First-principles data

## ZrCu2Sr2Se5 [C2/m]
SevenNet-l3i5 (machine-learned potential) results
remark: without LO-TO splitting
highest zone-center phonon: 192 cm⁻¹

## CsClF [I4/mmm]
DFT (PBEsol) results
lattice constant a: 4.229 Å
lattice constant c: 18.66 Å
density: 3.729 g/cm³
mean distance to the nearest neighbour: 2.447 Å

## ZnSe [P6_3mc]
HSE06 hybrid DFT results
density: 5.174 g/cm³
mean distance to the nearest neighbour: 2.468 Å
lattice constant a: 4.030 Å
lattice constant c: 32.94 Å
mean distance from the Se site to its 4 nearest neighbours: 2.469 Å
experiment: ZnSe (F-43m): density = 5.266 g/cm³

## KSbTe2 [R3m], lattice parameters set to RbSbTe2 values
DFT (PBEsol) results
elastic constant C33: 40.35 GPa
elastic constant C44: 11.65 GPa
Poisson's ratio (Hill average): 0.256
longitudinal speed of sound in a polycrystal: 2.923 km/s
transverse speed of sound in a polycrystal: 1.673 km/s
elastic Debye temperature: 166.9 K

## ordered WPtSe2.5Te1.5 [P3m1]
DFT-LDA results
density of states within about 0.4 eV of the Fermi level: 0.469 states/eV per atom

## ordered In0.2Al0.8As0.8Sb0.2 [I-4m2]
PET-OMat-S (machine-learned potential) results
lowest optical phonon at the zone centre (negative if imaginary): 52.25 cm⁻¹

## ordered W0.75Mo0.25SeTe [Cm], uniaxial strain ∥ [100]: -1%
rev-vdW-DF2 results
hole mass (harmonic mean over directions): 1.247 m_e
energy relative to the unstrained cell: 0.384 meV/atom
uniaxial stress, positive in tension: -0.458 GPa

## MnCo3Pt2Ni2 [P-4m2]
HSE06 hybrid DFT results
remark: doubtful: it includes the strain energy of another functional's geometry
formation energy: -0.30 eV per atom

## ordered Zr0.5Ti0.5Te2 [P2/m]
PBEsol+DMFT results
largest lasting moment of a d shell in the paramagnet: 0.131 μB
largest instantaneous moment of a d shell: 1.535 μB
mass enhancement of the quasiparticles: 1.097

## ordered Cd0.5Mg0.5S0.5Te0.5 [I-4m2]
DFT (PBEsol) results
density of states within about 0.2 eV of the Fermi level: 0.114 states/eV per atom

## ZrCuP2 [P4/nmm]
PET-OMat-S (machine-learned potential) results
volume: 15.0 Å³ per atom

## TcCsF6 [R-3m]
r2SCAN meta-GGA results
density: 3.955 g/cm³
mean distance to the nearest neighbour: 2.027 Å
lattice constant a: 7.948 Å
lattice constant c: 7.938 Å
mean distance from the Tc site to its 6 nearest neighbours: 1.877 Å

## GdYO4 [C2/m], C2/m order with 64% unlike pairs
DFT (PBEsol) results
largest spin moment on one atom: 6.775 μB
energy relative to the Cm order: 0.157 meV/atom

## vacancy-ordered double perovskite PtRb2Cl6, (001) biaxial strain, ε = +1%
DFT-LDA results
remark: doubtful: the result may have an error that comes from the set-up or the analysis
electron effective mass: 0.69 electron masses

## Ag2Cs3Cl3IBr [I-4m2]
HSE06 hybrid DFT results
theoretical band gap: 2.83 eV

## Ga4Ca5Ge [P4/mmm]
HSE06 hybrid DFT results
theoretical band gap: 0.00 eV